1. Na3YBi2Se6 (C2/m): r2SCAN+rVV10 calculated SOC-corrected minimum direct gap 1.76 eV